Simulation summary

We ran r²SCAN+SOC on TaVGe2Si2 (space group C2/m) and found that its N(E) within ~0.2 eV of E_F is 0.325 states/eV per atom. We ran DFT (PBEsol) on LaSc2Ga3 (space group P4/mmm, tetragonal) ((001) biaxial strain, ε = -0.8%) (remark: without LO-TO splitting) and found that its top zone-centre optical mode is 228 1/cm. When BaCaCu2AsP (space group C2/m, monoclinic) is calculated with DFT (PBEsol), the cell volume per atom is 20.8 Å3/atom. We ran DFT (r2SCAN) on LuIrSi3 (space group I4mm, tetragonal) and found that its formation energy is -0.74 eV atom⁻¹. We ran DFT (PBEsol) on La2CoNiO6 (space group R-3, rhombohedral) (remark: doubtful) and found that its lowest zone-center optical phonon frequency (negative if imaginary) is 60.84 1/cm. When Ta2Mn2Ir3Rh (space group Fmmm, orthorhombic) is calculated with DFT (r2SCAN), the lattice parameter a is 7.214 Å, the unit-cell parameter b is 8.121 Å, the unit-cell edge length c is 8.126 Å, the density is 16.06 g/cc and the mean nearest-neighbour distance is 2.716 Å. When cobalt phosphoselenide (CoPSe) (space group P2_13, cubic) is calculated with DFT (r2SCAN), the lowest zone-center optical phonon frequency (negative if imaginary) is 165.3 1/cm. When Ti3Pt3Ge2Pb (space group I-4m2, tetragonal) is calculated with DFT (r2SCAN), the cell volume per atom is 18.6 Å3/atom. When ZnIn3AsTe4 (space group P1, triclinic) is calculated with r²SCAN+D4, the effective mass of electrons is 0.10 mₑ. When Al2InP3 (space group P6_322, hexagonal) ((10-10) biaxial strain, ε = -1.2%) is calculated with r²SCAN+rVV10, the N(E) within ~0.4 eV of E_F is 0.265 states/eV per atom, the E(ε) − E(0) is 2.700 meV/atom and the mean biaxial stress (tension positive) is -2.187 GPa. When Sc2MoN4 (space group Fddd) is calculated with MACE-MPA-0+D3(BJ) (machine-learned potential), the Debye temperature from elastic constants is 438.7 K. We ran hybrid DFT (HSE06) on MgAg2Zn (space group P4/mmm) and found that its computed E_g is 0.00 eV. We ran rVV10 on Al4S4TeSe (space group Cm, monoclinic) ((100) biaxial strain, ε = -3%) and found that its cell volume per atom is 22.7 Å3/atom. We ran hybrid DFT (HSE06) on CrAg5 (space group Cmmm, orthorhombic) and found that its magnetic moment per atom is 0.00 μ_B/atom. We ran TPSS on Cs3RbPd2H8 (space group P-4, tetragonal) (remark: doubtful: it includes the strain energy of another functional's geometry) and found that its alloy formation enthalpy from the P42/mnm parent compounds Cs2PdH4 and Rb2PdH4 is 1.957 meV/atom. When InSb3N2As2 (space group P3m1, trigonal) is calculated with HSE12 (remark: doubtful: it relaxed to a cell whose proportions differ from the given one's by over 8%), the computed smallest valence-to-conduction band gap at the same k-point is 1.000 eV and the directionally averaged hole effective mass (harmonic mean) is 0.208 mₑ. We ran DFT (PBEsol) on HgZn4SSe4 (space group R3m, rhombohedral) ((10-10) biaxial strain, ε = -1%) and found that its E(ε) − E(0) is 1.547 meV/atom and its mean biaxial stress (tension positive) is -1.089 GPa. When CuV2O4 (space group Fd-3m, cubic) is calculated with DFT (r2SCAN) (remark: not the ground state; without LO-TO splitting), the top zone-centre optical mode is 624 1/cm. When KSc2NbO6 (space group R3) is calculated with DFT (PBEsol), the G_VRH is 59.21 GPa, the E_Hill is 154.8 GPa, the C11 is 240.8 GPa, the C12 is 112.2 GPa and the C13 is 75.16 GPa. When AlNbO4 (space group I41md) is calculated with B3PW91, the computed E_g is 3.94 eV. We ran DFT (PBEsol) on Sc6SiGeC2 (space group Fm-3m, cubic) ((001) biaxial strain, ε = -1.6%) and found that its N(E) within ~0.2 eV of E_F is 0.443 states/eV per atom, its E(ε) − E(0) is 8.301 meV/atom and its mean biaxial stress (tension positive) is -5.110 GPa. When AgAuGa4 (space group P4/mmm, tetragonal) is calculated with DFT (PBEsol), the cell volume per atom is 18.9 Å3/atom. We ran rSCAN on BaSrBi2O2Se3 (space group Cm) (remark: doubtful) and found that its directionally averaged hole effective mass (harmonic mean) is 0.585 mₑ. We ran r²SCAN+D3(BJ) on ZrP2O6F2 (space group P-3m1, trigonal) ((0001) biaxial strain, ε = +1%) (remark: doubtful) and found that its cell volume per atom is 13.6 Å3/atom.